First-principles data

Formula  Space group  System  Theory  Remark  Heat of formation [eV per atom]
N₄OSSi₄  Cm, monoclinic  -  PBEsol  -  -1.40
CrV₅  Cmmm, orthorhombic  -  r2SCAN  -  0.02
Al₃Cu₄Ga₃Sc₂  P6/mmm, hexagonal  periodic 2/2 multilayer  PBEsol  -  -0.32
Co₂FeGa₂Ir₂Zn  P4/mmm, tetragonal  periodic 2/2 multilayer  vdW-DF2  doubtful: it includes the strain energy of another functional's geometry  -0.02
PtSe₄Ta  P3̄m1, trigonal  periodic 1/1 multilayer  RPA@r2SCAN  -  -0.62
Al₂MnNi  P4/mmm, tetragonal  -  LAK  doubtful  -0.44
Pb₃S₂Se₂Sn  Pmm2, orthorhombic  periodic 2/2 multilayer  r2SCAN  -  -0.60
LaCoGe2Si  I4mm  -  r2SCAN  -  -0.58
Ti2Ta2NbWCo2  P-4m2  2 + 2 superlattice  HSE06  -  0.05
Ag₂AsS₂Se₂Sn  P1, triclinic  periodic 2/2 multilayer  r2SCAN  -  -0.20
Ag₃Cu₃Sn₂  Pmm2, orthorhombic  periodic 1/1 multilayer  r2SCAN+D3(BJ)-ATM  doubtful: it includes the strain energy of another functional's geometry  0.10
YS2  Immm  -  WC  doubtful: it includes the strain energy of another functional's geometry  -1.96
Pb2CdSnSe2S2  Pm  1 + 1 superlattice  LDA  doubtful: it includes the strain energy of another functional's geometry  -0.50
AgRh₂  P3̄m1, trigonal  -  HSE06  -  0.17
HfSe₂Te₂Zr  P3̄m1, trigonal  periodic 2/2 multilayer  r2SCAN+D3(BJ)  -  -1.29
MgMoN₂  P6₃/mmc, hexagonal  -  LDA  doubtful: it includes the strain energy of another functional's geometry  -1.29
CoNiInBi  Pmn21  -  HSE06  doubtful: it includes the strain energy of another functional's geometry  0.21
Ru₂TaTi  Pccm, orthorhombic  periodic 2/2 multilayer  r2SCAN  -  -0.28
AuZn₂  Fm3̄m, cubic  -  RPA@r2SCAN  -  -0.13
C₂NbV  P4/mmm, tetragonal  periodic 1/1 multilayer  SevenNet-l3i5 (machine-learned potential)  -  -0.39
InNb₆Sn  P4̄m2, tetragonal  periodic 2/2 multilayer  PBEsol  -  -0.12
Zr4Pt4SiGe3  Pm  -  BEEF-vdW  doubtful: it includes the strain energy of another functional's geometry  -0.99
AgBr₂K  Pmmn, orthorhombic  periodic 2/2 multilayer  PET-OMat-S+D3(BJ) (machine-learned potential)  -  -1.21
NbSTa  P4mm, tetragonal  periodic 1/1 multilayer  r2SCAN+D3(BJ)  -  -0.79
CoLaPt  Imma, orthorhombic  -  r2SCAN  doubtful: it includes the strain energy of another functional's geometry  -0.58
KRbCu2C4  P4/mmm  2 + 2 superlattice  r2SCAN  -  0.18
GaScTi  P4/nmm, tetragonal  -  LDA  doubtful: it includes the strain energy of another functional's geometry  -0.45
TiSnSe2S2  Cm  1 + 1 superlattice  HSE06+D3(BJ)  doubtful: it includes the strain energy of another functional's geometry  -0.88
Co₂Ta₂TiZr  Cmmm, orthorhombic  periodic 1/1 multilayer  PBEsol  -  -0.25
AlCa₂La₂Zn₂  R3m, rhombohedral  periodic 4/4 multilayer  HSE06  -  -0.19
TaP  I41md  -  r2SCAN  -  -1.01
CsKNbVN4  Pmm2  2 + 2 superlattice  HSE06  -  -0.84